Computed values

When H$_2$O$_2$ on the silanol-free α-quartz SiO$_2$(0001) surface terminated by Si–O–Si bridges (molecular adsorbate, areal density 0.70 nm⁻²) is calculated with r²SCAN+rVV10 (remark: not checked against measurements), the adsorption energy, negative when adsorption is favourable is -0.30 eV.

We ran r²SCAN+rVV10//rev-vdW-DF2 on AlH3(N(CH3)3) adsorbed on Al-terminated θ-CuAl2(001) precovered with 8.2 Cl per nm² (surface cell area 1.46 nm²) (remark: the same calculation in rev-vdW-DF2 missed its lab check on clean surfaces; the surface itself rearranges) and found that its surface binding energy of the adsorbate, E$_b$ (negative if bound) is -2.32 eV.

When the Al(CH$_2$CHCH$_2$)Cl$_2$ adsorbate on the Al/Rh-terminated RhAl(110) facet is calculated with RPBE//rev-vdW-DF2 (remark: the same calculation in rev-vdW-DF2 missed its lab check), the surface binding energy of the adsorbate, E$_b$ (negative if bound) is -1.09 eV and the E$_{form}$ using solid Al and CH$_4$, HCl and H$_2$ gases as references is 0.56 eV.

We ran RPBE on O$_2$ on the Ru(0001) surface covered by one monolayer of H occupying fcc threefold hollows (molecular adsorbate, areal density 0.99 nm⁻²) (remark: not checked against measurements; at best metastable, as a reacted form is lower in r2SCAN+rVV10; a bond of the surface opens) and found that its adsorption energy, negative when adsorption is favourable is 0.02 eV.

We ran ωB97M-V//r²SCAN+rVV10 on pyridine adsorbed on amorphous Si3N4 with 4.3 NH2 and 4.3 NH per nm² (coverage 0.86 per nm², intact) (remark: not checked against measurements; one small patch, and a learned potential made the glass; the surface is metastable, as it has a lower form) and found that its adsorption energy, negative when adsorption is favourable is -0.75 eV.

When HCOOH on mono-H-terminated Si(100)-(2×1), both dimer atoms carrying one H each (molecular adsorbate, areal density 0.85 nm⁻²) is calculated with ωB97M-V//r²SCAN+rVV10 (remark: not checked against measurements; at best metastable, as a reacted form is lower in r2SCAN+rVV10), the adsorption energy, negative when adsorption is favourable is -0.36 eV.

We ran rev-vdW-DF2//r²SCAN+rVV10 on NO adsorbed on fluorinated monoclinic HfO2(-111), with 18.3 F per nm² (coverage 0.76 per nm², intact) (remark: not checked against measurements; the surface is metastable, as it has a lower form) and found that its adsorption energy, negative when adsorption is favourable is -0.34 eV.

We ran RPA@PBEsol//r²SCAN+rVV10 on HF adsorbed on Ge(100)-(2×1), with one H on each dimer atom (coverage 0.78 per nm², intact) (remark: not checked against measurements) and found that its adsorption energy, negative when adsorption is favourable is -0.12 eV.

When BMe3 adsorbed on bare α-Al2O3(0001) (molecular adsorbate, areal density 0.73 nm⁻²) is calculated with RPBE-D3//r²SCAN+rVV10 (remark: not checked against measurements), the adsorption energy, negative when adsorption is favourable is -0.75 eV.

When 1,3-cyclohexadiene adsorbed on bare Cu(111) (molecular adsorbate, areal density 1.14 nm⁻²) is calculated with vdW-DF2 (remark: the same calculation in r2SCAN+rVV10 missed its lab check), the adsorption energy, negative when adsorption is favourable is -0.49 eV.

When O$_2$ adsorbed on the clean β-Ga$_2$O$_3$(010) surface (molecular adsorbate, areal density 0.73 nm⁻²) is calculated with rev-vdW-DF2//r²SCAN+rVV10 (remark: not checked against measurements; its spin isn't that in which it was relaxed; the gap nearly closes, so it's sensitive to the cell and method; the surface is metastable, as it has a lower form), the adsorption energy, negative when adsorption is favourable is -0.45 eV.

We ran RPBE//rev-vdW-DF2 on adsorbed O$_2$ on the silicon-terminated (210) surface of HfSi (indexed with b < c < a) (remark: the same calculation in rev-vdW-DF2 missed its lab check; some starts fell apart, so it may be short-lived) and found that its surface binding energy of the adsorbate, E$_b$ (negative if bound) is -2.06 eV and its energy of formation from H$_2$O(g) and H$_2$(g) is 2.66 eV.

When AlF$_3$/Rh(211) is calculated with optB88-vdW//rev-vdW-DF2 (remark: the same calculation in rev-vdW-DF2 missed its lab check), the surface binding energy of the adsorbate, E$_b$ (negative if bound) is -1.75 eV and the ΔE$_f$ (vs. Al(s), HF(g), H$_2$(g)) is -5.82 eV.

When H2 adsorbed on bare Co(0001) (coverage 1.19 per nm², intact) is calculated with rev-vdW-DF2 (remark: the same calculation in r2SCAN+rVV10 missed its lab check; partly dissociated, with a bond stretched by over 18%; at best metastable, as a reacted form is lower in r2SCAN+rVV10), the adsorption energy, negative when adsorption is favourable is -0.28 eV.

We ran rev-vdW-DF2 on SiBr2Cl2 adsorbed on Mo/Si-terminated tetragonal MoSi2(110) (remark: this method missed its lab check) and found that its surface binding energy of the adsorbate, E$_b$ (negative if bound) is -2.28 eV and its formation energy referenced to gas-phase HCl, SiH$_4$, HBr and H$_2$ is -5.34 eV.

We ran RPBE//rev-vdW-DF2 on ZnI$_2$/Mo(110) (remark: the same calculation in rev-vdW-DF2 missed its lab check; a bond is so stretched that an adsorbate may be little more than its pieces; some starts fell apart, so it may be short-lived) and found that its surface binding energy of the adsorbate, E$_b$ (negative if bound) is -2.29 eV and its ΔE$_f$ (vs. Zn(s), HI(g), H$_2$(g)) is -3.87 eV.

When SiH4 adsorbed on bare TiC(100) (coverage 0.82 per nm², intact) is calculated with r²SCAN+rVV10 (remark: this method missed its lab check; at best metastable, as a reacted form is lower in r2SCAN+rVV10), the adsorption energy, negative when adsorption is favourable is -0.84 eV.

When aniline adsorbed on bare AlN(10-10) (molecular adsorbate, areal density 1.08 nm⁻²) is calculated with RPBE-D3//r²SCAN+rVV10 (remark: not checked against measurements), the adsorption energy, negative when adsorption is favourable is -2.11 eV.

We ran rev-vdW-DF2//r²SCAN+rVV10 on Ru(EtCp)2 adsorbed on hydroxylated anatase TiO2(001), with 4.7 terminal OH per nm² (molecular adsorbate, areal density 0.78 nm⁻²) (remark: not checked against measurements; the real surface's reconstruction is left out) and found that its adsorption energy, negative when adsorption is favourable is -0.90 eV.

When ZrCp(NMe2)3 adsorbed on bare TiN(100) (molecular adsorbate, areal density 0.86 nm⁻²) is calculated with rev-vdW-DF2 (remark: the same calculation in r2SCAN+rVV10 missed its lab check), the adsorption energy, negative when adsorption is favourable is -1.94 eV.

We ran r²SCAN+rVV10 on HCl on clean TaC(100) (molecular adsorbate, areal density 0.78 nm⁻²) (remark: this method missed its lab check; at best metastable, as a reacted form is lower in r2SCAN+rVV10) and found that its adsorption energy, negative when adsorption is favourable is -0.37 eV.

We ran RPBE//rev-vdW-DF2 on SiClI3 adsorbed on Si-terminated C49-TiSi2(021) (axes a < c < b) (remark: the same calculation in rev-vdW-DF2 missed its lab check; some starts fell apart, so it may be short-lived) and found that its surface binding energy of the adsorbate, E$_b$ (negative if bound) is 0.29 eV and its formation energy referenced to gas-phase HCl, SiH$_4$, HI and H$_2$ is -2.10 eV.

We ran r²SCAN+rVV10//rev-vdW-DF2 on SiH$_4$ adsorbed on Si-terminated t-WSi$_2$(112) (remark: the same calculation in rev-vdW-DF2 missed its lab check) and found that its surface binding energy of the adsorbate, E$_b$ (negative if bound) is -0.23 eV.

When NbCl$_5$ on the 0.25 ML fcc-O (2×2) precovered Ir(111) surface (molecular adsorbate, areal density 0.98 nm⁻²) is calculated with vdW-DF2 (remark: not checked against measurements; partly dissociated, with a bond stretched by over 18%; at best metastable, as a reacted form is lower in r2SCAN+rVV10; a bond of the surface opens), the adsorption energy, negative when adsorption is favourable is -2.00 eV.

When Co(CO)3(NO) adsorbed on hydroxylated monoclinic ZrO2(-111), with 4.5 bridging OH per nm² (coverage 0.75 per nm², intact) is calculated with rev-vdW-DF2//r²SCAN+rVV10 (remark: not checked against measurements), the adsorption energy, negative when adsorption is favourable is -0.45 eV.

When GaMe3 adsorbed on 4H-SiC(0001), with one OH on each top Si atom (coverage 1.02 per nm², intact) is calculated with r²SCAN+rVV10 (remark: not checked against measurements; an idealized termination), the adsorption energy, negative when adsorption is favourable is -0.58 eV.

When SiH2(NHtBu)2 adsorbed on bare W(110) (molecular adsorbate, areal density 0.67 nm⁻²) is calculated with r²SCAN+rVV10 (remark: this method missed its lab check), the adsorption energy, negative when adsorption is favourable is -4.04 eV.